Computed values

compound  symmetry  case  functional  result
ZnSnSb$_{1.5}$As$_{0.5}$  I$\bar{4}$2d  substitutionally disordered alloy  r2SCAN+rVV10  mean first-shell distance R for Zn–Sb pairs 2.62 Å; mean first-shell distance R for Zn–As pairs 2.48 Å; mean first-shell distance R for Sn–Sb pairs 2.81 Å; mean first-shell distance R for Sn–As pairs 2.66 Å
Cd$_{0.629}$Mg$_{0.371}$Te  F$\bar{4}$3m  substitutionally disordered alloy  r2SCAN+rVV10  mean first-shell distance R for Cd–Te pairs 2.82 Å; mean first-shell distance R for Mg–Te pairs 2.79 Å
Ni0.75Fe0.25TiO3  R-3  random alloy  r2SCAN+U  mean first-shell distance R for Ni–O pairs 2.08 Å; mean first-shell distance R for Fe–O pairs 2.13 Å
In$_{0.25}$Gd$_{1.75}$O$_{3}$  Ia$\bar{3}$  substitutionally disordered alloy  DFT (r2SCAN)  mean first-shell distance R for In–O pairs 2.23 Å; mean first-shell distance R for Gd–O pairs 2.32 Å
GdTi$_{0.125}$Al$_{0.875}$O$_{3}$  Pnma  substitutionally disordered alloy  r2SCAN+U  mean first-shell distance R for Ti–O pairs 2.01 Å; mean first-shell distance R for Al–O pairs 1.91 Å
Al$_{1.875}$Sc$_{0.125}$O$_{3}$  R$\bar{3}$c  substitutionally disordered alloy  DFT (r2SCAN)  mean first-shell distance R for Al–O pairs 1.92 Å; mean first-shell distance R for Sc–O pairs 2.06 Å
La$_{0.476}$Nd$_{0.524}$AlO$_{3}$  Pm$\bar{3}$m  substitutionally disordered alloy  DFT (r2SCAN)  mean first-shell distance R for La–O pairs 2.68 Å; mean first-shell distance R for Nd–O pairs 2.66 Å
In$_{0.111}$Ga$_{0.889}$As  F$\bar{4}$3m  substitutionally disordered alloy  r2SCAN+rVV10  mean first-shell distance R for In–As pairs 2.59 Å; mean first-shell distance R for Ga–As pairs 2.45 Å
Zn$_{0.5}$Mg$_{1.5}$PN$_{3}$  Cmc2$_{1}$  substitutionally disordered alloy  DFT (r2SCAN)  mean first-shell distance R for Zn–N pairs 2.06 Å; mean first-shell distance R for Mg–N pairs 2.09 Å
Ga1.875As0.125O3  C2/m  random alloy  DFT (r2SCAN)  mean first-shell distance R for Ga–O pairs 1.94 Å; mean first-shell distance R for As–O pairs 2.05 Å
SrGaAl3O7  C2/c  random alloy  DFT (r2SCAN)  mean first-shell distance R for Ga–O pairs 1.84 Å; mean first-shell distance R for Al–O pairs 1.76 Å
Cd$_{0.625}$Zn$_{0.375}$GeAs$_{2}$  I$\bar{4}$2d  substitutionally disordered alloy  r2SCAN+rVV10  mean first-shell distance R for Cd–As pairs 2.62 Å; mean first-shell distance R for Zn–As pairs 2.47 Å
Ga$_{0.745}$Al$_{0.255}$As  F$\bar{4}$3m  substitutionally disordered alloy  DFT (r2SCAN)  mean first-shell distance R for Ga–As pairs 2.46 Å; mean first-shell distance R for Al–As pairs 2.46 Å
V$_{0.5}$Mo$_{0.5}$  Im$\bar{3}$m  substitutionally disordered alloy  DFT (r2SCAN)  average NN distance d(V–V) 2.65 Å; mean first-shell distance R for V–Mo pairs 2.65 Å; average NN distance d(Mo–Mo) 2.67 Å
Cu$_{2}$ZnGe$_{0.375}$Sn$_{0.625}$S$_{4}$  I$\bar{4}$2m  substitutionally disordered alloy  DFT (r2SCAN)  mean first-shell distance R for Ge–S pairs 2.27 Å; mean first-shell distance R for Sn–S pairs 2.43 Å
Al$_{0.25}$Mn$_{0.75}$B$_{2}$  P6/mmm  substitutionally disordered alloy  DFT (r2SCAN)  mean first-shell distance R for Al–B pairs 2.33 Å; mean first-shell distance R for Mn–B pairs 2.33 Å
CuSc$_{0.5}$Ga$_{0.5}$O$_{2}$  R$\bar{3}$m  substitutionally disordered alloy  DFT (r2SCAN)  mean first-shell distance R for Sc–O pairs 2.11 Å; mean first-shell distance R for Ga–O pairs 2.00 Å
ScNb$_{0.75}$Ta$_{0.25}$O$_{4}$  P2/c  substitutionally disordered alloy  DFT (r2SCAN)  mean first-shell distance R for Nb–O pairs 2.01 Å; mean first-shell distance R for Ta–O pairs 2.00 Å
Ba$_{2}$Ir$_{0.467}$Sn$_{0.533}$O$_{4}$  I4/mmm  substitutionally disordered alloy  DFT (r2SCAN)  mean first-shell distance R for Ir–O pairs 2.03 Å; mean first-shell distance R for Sn–O pairs 2.07 Å
In0.1Sc0.9TaO4  P2/c  random alloy  DFT (r2SCAN)  mean first-shell distance R for In–O pairs 2.16 Å; mean first-shell distance R for Sc–O pairs 2.12 Å
La$_{3}$Ir$_{0.875}$Nb$_{0.125}$O$_{7}$  Cmcm  substitutionally disordered alloy  DFT (r2SCAN)  mean first-shell distance R for Ir–O pairs 1.99 Å; mean first-shell distance R for Nb–O pairs 2.00 Å
Ga0.489Al0.511Sb  F-43m  random alloy  r2SCAN+rVV10  mean first-shell distance R for Ga–Sb pairs 2.65 Å; mean first-shell distance R for Al–Sb pairs 2.66 Å
Si$_{0.733}$Tc$_{0.267}$C  F$\bar{4}$3m  substitutionally disordered alloy  DFT (r2SCAN)  mean first-shell distance R for Si–C pairs 1.89 Å; mean first-shell distance R for Tc–C pairs 2.04 Å
Sc$_{0.25}$Ti$_{0.75}$Te  P6$_{3}$/mmc  substitutionally disordered alloy  r2SCAN+rVV10  mean first-shell distance R for Sc–Te pairs 2.91 Å; mean first-shell distance R for Ti–Te pairs 2.87 Å
Zn$_{0.891}$Cd$_{0.109}$S  F$\bar{4}$3m  substitutionally disordered alloy  DFT (r2SCAN)  mean first-shell distance R for Zn–S pairs 2.34 Å; mean first-shell distance R for Cd–S pairs 2.51 Å
ZnGe$_{0.875}$Si$_{0.125}$P$_{2}$  I$\bar{4}$2d  substitutionally disordered alloy  DFT (r2SCAN)  mean first-shell distance R for Ge–P pairs 2.33 Å; mean first-shell distance R for Si–P pairs 2.27 Å
W$_{0.5}$Nb$_{0.5}$  Im$\bar{3}$m  substitutionally disordered alloy  DFT (r2SCAN)  average NN distance d(W–W) 2.77 Å; mean first-shell distance R for W–Nb pairs 2.80 Å; average NN distance d(Nb–Nb) 2.82 Å
CuSc0.367Ga0.633O2  R-3m  random alloy  DFT (r2SCAN)  mean first-shell distance R for Sc–O pairs 2.10 Å; mean first-shell distance R for Ga–O pairs 2.00 Å
Y$_{0.5}$Ca$_{0.5}$B$_{6}$  Pm$\bar{3}$m  substitutionally disordered alloy  DFT (r2SCAN)  mean first-shell distance R for Y–B pairs 3.02 Å; mean first-shell distance R for Ca–B pairs 3.02 Å
Sc0.1In0.9NbO4  P2/c  random alloy  DFT (r2SCAN)  mean first-shell distance R for Sc–O pairs 2.13 Å; mean first-shell distance R for In–O pairs 2.17 Å
Ba0.5Sr1.5In2O5  Ima2  random alloy  DFT (r2SCAN)  mean first-shell distance R for Ba–O pairs 2.77 Å; mean first-shell distance R for Sr–O pairs 2.65 Å
Ta$_{0.5}$Hf$_{0.5}$Al$_{3}$  I4/mmm  substitutionally disordered alloy  DFT (r2SCAN)  mean first-shell distance R for Ta–Al pairs 2.84 Å; mean first-shell distance R for Hf–Al pairs 2.87 Å